First-principles data

Formula & Space group & Theory & Result \\
\hline
Ni4IrPd3 & I4/mmm & DFT (r2SCAN) & average Ni Bader charge 0.30 e; average Ir Bader charge -0.40 e; average Pd Bader charge -0.26 e \\
rhombohedral CaC$_{6}$ & - & DFT (r2SCAN) & average Ca Bader charge 1.36 e; average C Bader charge -0.23 e \\
MgHf$_{2}$In$_{5}$ & Pbam & DFT (r2SCAN) & average Mg Bader charge 1.51 e; average Hf Bader charge 0.98 e; average In Bader charge -0.70 e \\
Mg$_{3}$RuRh$_{2}$Sn$_{3}$ & P-62m & DFT (r2SCAN) & average Mg Bader charge 1.59 e; average Ru Bader charge -1.26 e; average Rh Bader charge -1.59 e; average Sn Bader charge -0.12 e \\